According to HSE06, Sc at the Al position neighboring a missing Al atom in wurtzite aluminum nitride (space group P63mc) (charge -2, spin 1/2, about C1 symmetry, nucleus: Sc with 5 N at 1.93 to 2.72 Å, part of the defect, 4.36 Å from the atom with the most spin) (remark: not checked against measurements) has a ⁴⁵Sc quadrupolar coupling constant CQ of -31.9 MHz and a η of 0.86.
According to optB86b-vdW, an AbC AbC parallel bilayer of CdI2-structured ZnCl2 (sites lettered from the bottom, anions in capitals) (remark: not checked against measurements) has an interlayer spacing d (between the facing atomic planes) of 3.075 Å, an in-plane rigid-layer mode frequency of 17.3 1/cm and an out-of-plane rigid-layer mode frequency of 36.6 1/cm.
At the r²SCAN+rVV10 level, a TiN(111)/t-Hf0.5Zr0.5O2(100)/TiN(111) capacitor (P42/nmc film, N-terminated electrodes) under short-circuit boundary conditions (8 cation planes thick, ordered alloy, clamped to the polar phase's lattice, pseudocubic indices, fourfold axis in the plane along the polar phase's long axis, rock-salt TiN strained to fit the film, abrupt single-domain model) (remark: not checked against measurements; the film didn't stay uniform, so its phase and any polarization are only the starting ones; an electrode reconstructed; an electrode reconstructed in the reference capacitor) shows an E(capacitor) − E(same capacitor, polar film) of 73 meV per formula unit.
According to r2SCAN, a substitutional Cu impurity in diamond-cubic germanium (space group Fd-3m) has a Bader charge of the Cu atom in charge state 0 of -0.08 e.
At the r2SCAN level, Mn_i diffusion in cubic gallium phosphide (path: the lowest for long-range travel, charge +2) (remark: not checked against measurements) shows a migration barrier at a hydrostatic volumetric strain of -1.5% of 0.952 eV, a migration barrier at a hydrostatic volumetric strain of +1.5% of 0.891 eV, a diffusion barrier with -2% equibiaxial strain applied in the (001) plane (most favourable orientation) of 0.964 eV, a diffusion barrier with +2% equibiaxial strain applied in the (001) plane (most favourable orientation) of 0.870 eV, a lowest migration barrier over all orientations with uniaxial stress along [110] giving -1% strain of 0.921 eV and a lowest migration barrier over all orientations with uniaxial stress along [110] giving +1% strain of 0.899 eV.
According to DLPNO-CCSD(T)/CBS//B3LYP-D4 plus ωB97M-V/SMD solvation, HF-induced Si–H bond breaking in the silicon model cluster Si(SiH3)3–H in water (1 further explicit water, etchant at 1 mol/L, direct path with no adduct) (remark: this method missed its lab check) has a Gibbs free energy of the reactant complex relative to the separated reactants at 25 °C of 24.9 kJ mol⁻¹, a G(TS) − ΣG(isolated reactants) at 25 °C for Si–F formation and Si–H scission with transfer of 2 H of 168.6 kJ mol⁻¹ and a ΔG(separated reactants → product complex) at 25 °C of -21.6 kJ mol⁻¹.
According to ωB97M-V/C-PCM//B3LYP-D4, the aqueous cleavage of the Si-O bond of Si(OH)3-OSi(CH3)3 (a cluster model of a silylated oxide or low-k film) by acid hydrolysis with H3O⁺ (3 further explicit waters, etchant at 1 mol/L, associative path) (remark: this method missed its lab check; the change with temperature is unreliable; probably too high, as the hydronium must stay beside the bond) has a log10(k_Eyring/s⁻¹) per bond at 80 °C with 1 mol/L etchant of -2.2 and a log10(k_Eyring/s⁻¹) per bond at 160 °C with 1 mol/L etchant of -1.4.
According to r²SCAN+rVV10, the initially bare (100) surface of ZrN after replacing 2.4 N per nm² with 2 O each (0.84 nm² cell) (remark: a rebuilt layer, which a real surface needn't reach) has a mean Bader charge of added O bonded to 4 Zr of -1.44 e and a mean O-Zr bond length for added oxygen bonded to 4 Zr of 2.285 Å.
At the one-shot HSE06 on r²SCAN+rVV10 orbitals and geometries level, a free-standing rhombohedral (R3) HfO2(111) slab with 5 cation layers (indexed on a 5.1 × 5.1 × 5.1 Å cell, with 2 × (O replaced by 2 F) on each face per 44 Å² cell, faces named by its polarization as cut) (remark: not checked against measurements; the film left that phase as it relaxed, and what it became depends on the search; rough, as the bare film leaves this phase) shows an E(products) − E(reactants) per O replaced by 2 F when the clean slab reacts with HF and liberates H2O of -2.126 eV.
At the PBEsol on HSE06 geometries level, Al at the Zr position neighboring a F interstitial defect in baddeleyite (zirconia) (charge -1, spin 1/2, about C1 symmetry, nucleus: O with 3 Zr at 2.06 to 2.15 Å, 2.49 Å from the atom with the most spin) (remark: this charge is never the stable one) shows an isotropic part of the ¹⁷O hyperfine tensor of -4.61 MHz, an axial component of the ¹⁷O hyperfine tensor, (A∥ − A_iso)/2 of -8.22 MHz, an oxygen-17 quadrupole coupling constant (QCC) of -0.78 MHz and a Voronoi spin population of the atom of 0.050 electrons.
According to r²SCAN molecular dynamics, one impact of a neutral 25 eV Ar atom on Si(100)-(2×1), with one H on each dimer atom, after adding 5.1 HF per nm² (incident along the normal, aimed at a point 0.1 Å from the highest Si atom, on a line that passes 1.17 Å from H 1.0 Å above the top and 1.29 Å from H 0.5 Å above the top, slab at 0 K, depths below the host's highest atom, negative above it) (remark: one trajectory, not a mean) has a slab KE at t = 1.2 fs of 0.00 eV, a slab KE at t = 7.1 fs of 0.01 eV, a slab KE at t = 13.1 fs of 0.19 eV, a slab KE at t = 19.1 fs of 1.28 eV, a slab KE at t = 25.9 fs of 5.83 eV and a slab KE at t = 27.2 fs of 8.28 eV.
According to HSE06, Hg on Al's site in α-Al2O3 (space group R-3c) (net spin 2 μB at charge +1 and 1 μB at charge 0) has an ε(0/1+) − Ev of 1.59 eV and an Ec − ε(0/1+) of 6.53 eV.